Crystal  Space group  Theory  Energy by which the lowest direct gap exceeds the band gap with the DD-r2SCANH functional [eV]
RbCuS  Cmcm  DD-r2SCANH with spin-orbit coupling  0.17
HfSnS$_{3}$  Cmc2$_{1}$  DD-r2SCANH with spin-orbit coupling  0.07
LiGeBr$_{3}$  R$\bar{3}$  DD-r2SCANH with spin-orbit coupling  0.00
LaCd$_{2}$SbO$_{6}$  Pc  DD-r2SCANH with spin-orbit coupling  0.00